First-principles data

Task: estimate the r2SCAN+rVV10 result for the (100) surface of WNiAl in Cmmm (8.1 Å film).
Answer: work function 4.6 eV

Q: What does BLYP give for the (010) surface plane of CaP4 in P21/c (7.7 Å slab)?
A: The ionization potential is 4.1 eV.

Task: estimate the optPBE-vdW result for the (11-20) surface of CoCuAl5 in R3m (5.6 Å film).
Answer: density of states within about 0.2 eV of the Fermi level 0.572 states/eV per atom, spin polarisation near the Fermi level -13.85 % and largest spin moment on one atom 1.273 μB

Q: What does r2SCAN+D3(BJ)-ATM give for IrSr6Ba8 in R-3?
A: The volume is 57 Å³ per atom.

Q: What does EAM (force field) give for ZrAuCuNi3 in R3m?
A: The volume is 13 Å³ per atom.

Q: What does PBEsol give for Al2Cu4Y in I4/mmm (remark: without LO-TO splitting)?
A: The highest zone-center phonon frequency is 479 cm⁻¹.

Q: What does r2SCAN give for the (010) surface plane of orthorhombic-II hafnium dioxide (9.9 Å slab)?
A: The surface energy is 1.5 J/m².

Task: estimate the SCAN result for a neutral tin-on-lead antisite defect (Sn_{Pb}) (site 1 of 2) in PbSnS2 in Pmmm (24-site supercell).
Answer: calculated gap between filled and empty levels 0.000 eV

Q: What does PBEsol give for a neutral manganese-on-iron antisite defect (Mn_{Fe}) in FeMn3Sc2 in P63/mmc (36-atom cell, chemical potentials of the pure elements)?
A: The formation energy is 0.2 eV.

Q: What does r2SCAN-L give for Al4CuAg3La2 in C222?
A: The density of states within about 0.4 eV of the Fermi level is 0.600 states/eV per atom.

Q: What does r2SCAN give for a germanium atom occupying an antimony lattice site (Ge_{Sb}) in MgKSbCl6 in P312 (doped with 16.7% germanium)?
A: The net spin moment of the cell is 1 μB and the largest spin moment on one atom is 0.291 μB.

Q: What does r2SCAN give for the (001) surface plane of Al2Pt8Rh in C2/m (11.8 Å slab)?
A: The work function is 4.8 eV.